DFT results

## GaAl2BN4 in #40
PET-OMat-S (machine-learned potential) results
shear modulus (Hill average): 146.7 GPa
Young's modulus (Hill average): 358.8 GPa
highest zone-centre vibration of the computed cell: 840.0 cm⁻¹
energy relative to the I-4 order: 3.263 meV/atom

## WVC2 in P3m1
PET-OMat-S (machine-learned potential) results
shear modulus (Hill average): 33.58 GPa
Young's modulus (Hill average): 95.78 GPa
elastic constant C11: 258.4 GPa
elastic constant C12: 189.1 GPa
elastic constant C13: 199.8 GPa
elastic constant C33: 251.7 GPa

## thallium antimony ditelluride (TlSbTe2) in #166
PET-OMat-S (machine-learned potential) results
shear modulus (Hill average): 12.97 GPa
Young's modulus (Hill average): 33.69 GPa
elastic constant C11: 49.11 GPa
elastic constant C12: 15.22 GPa
elastic constant C13: 22.74 GPa
elastic constant C33: 33.54 GPa

## Ba2TiPbO6 in #38
MACE-MPA-0 (machine-learned potential) results
shear modulus (Hill average): 48.27 GPa
Young's modulus (Hill average): 121.6 GPa

## HfNb3Si3Ge in #6
MACE-MPA-0 (machine-learned potential) results
shear modulus (Hill average): 86.56 GPa
Young's modulus (Hill average): 224.2 GPa
Poisson's ratio (Hill average): 0.295
longitudinal speed of sound in a polycrystal: 6.128 km/s
transverse speed of sound in a polycrystal: 3.303 km/s
elastic Debye temperature: 435.0 K

## ordered InGa0.5Al0.5Se3 in #8
MACE-MPA-0 (machine-learned potential) results
shear modulus (Hill average): 18.01 GPa
Young's modulus (Hill average): 47.77 GPa
Poisson's ratio (Hill average): 0.326
longitudinal speed of sound in a polycrystal: 3.655 km/s
transverse speed of sound in a polycrystal: 1.857 km/s
elastic Debye temperature: 210.7 K

## ordered RuGe0.5Si0.5 in #26
MACE-MPA-0 (machine-learned potential) results
shear modulus (Hill average): 107.5 GPa
Young's modulus (Hill average): 272.4 GPa
Poisson's ratio (Hill average): 0.266
longitudinal speed of sound in a polycrystal: 6.224 km/s
transverse speed of sound in a polycrystal: 3.513 km/s
elastic Debye temperature: 477.9 K

## VWSi4 in #38
PET-OMat-S (machine-learned potential) results
shear modulus (Hill average): 96.70 GPa
Young's modulus (Hill average): 246.4 GPa

## Ca3ZnO4 in P4/mmm
PBEsol results
shear modulus (Hill average): 76.86 GPa
Young's modulus (Hill average): 190.4 GPa
elastic constant C11: 216.9 GPa
elastic constant C12: 68.70 GPa
elastic constant C13: 71.16 GPa

## ordered ZnTe0.75Se0.25 in #221
SevenNet-0 (machine-learned potential) results
shear modulus (Hill average): 20.52 GPa
Young's modulus (Hill average): 54.65 GPa
elastic constant C11: 88.77 GPa
elastic constant C12: 36.77 GPa
elastic constant C44: 17.50 GPa
Poisson's ratio (Hill average): 0.332

## Pb3Si3N8 in R3
SevenNet-l3i5 (machine-learned potential) results
shear modulus (Hill average): 38.08 GPa
Young's modulus (Hill average): 105.0 GPa
elastic constant C11: 187.3 GPa
elastic constant C12: 101.0 GPa
elastic constant C13: 128.5 GPa
elastic constant C33: 213.5 GPa

## LuAg2RuO4 in #12
SevenNet-0 (machine-learned potential) results
shear modulus (Hill average): 28.25 GPa
Young's modulus (Hill average): 78.82 GPa
Poisson's ratio (Hill average): 0.395
longitudinal speed of sound in a polycrystal: 4.513 km/s
transverse speed of sound in a polycrystal: 1.882 km/s
elastic Debye temperature: 260.2 K